First-principles data

With DFT (PBEsol), we obtain for ordered In0.25Al0.75N (010) in Cm, monoclinic (8.0 Å thick) a conduction band minimum below the vacuum level of 3.86 eV.
Calculations on the (11-20) surface plane of magnesium zirconium trioxide (MgZrO3) in R3c, rhombohedral (5.3 Å thick) with DFT (PBEsol) yield a conduction band minimum below the vacuum level of 1.85 eV.
Calculations on Hg2Zn3S4Se (010) in Imm2, orthorhombic (4.0 Å thick) with DFT (PBEsol) yield a conduction band minimum below the vacuum level of 3.84 eV.
Calculations on a 2D sheet of ordered Sn0.5Ge0.5S2 in I41/a, tetragonal (2L) with r2SCAN+D3(BJ) yield a conduction band minimum below the vacuum level of 4.51 eV.